Calculated properties

- trigonal dimanganese nitride in #162: DFT (r2SCAN) formation energy -0.5 eV/atom